First-principles data

When Si on Hf's site near the interface of amorphous HfO2 on amorphous In3GaZn2O8 (2.5 Å into the amorphous HfO2 from interface 1, at a site bonded to 8 O, Fermi level at the VBM of amorphous In3GaZn2O8, against Si and hcp Hf) is calculated with HISS (remark: one site in one model; not converged with the cell's size; a hybrid's energy for a metal is a doubtful reference; not checked against measurements), the formation energy (charge +4) is -0.80 eV, the formation energy (charge +3) is 0.06 eV and the formation energy (charge 0) is 3.61 eV.

When the reaction O-H* + Ta(NMe2)5 → O-Ta(NMe2)4* + HNMe2 (first ligand exchange) on hydroxylated monoclinic HfO2(-111) surface with terminal and bridging OH densities of 2.3 and 2.3 nm⁻², respectively (1.31 nm² cell) is calculated with HSE06-D3(BJ)//r2SCAN+rVV10 (remark: r2SCAN+rVV10 missed its lab check on barriers; a barrierless path may exist; the path ends above the lowest product, and the step's own rise may be far lower), the overall barrier (largest rise from any state to a later one, desorption included) is 0.81 eV.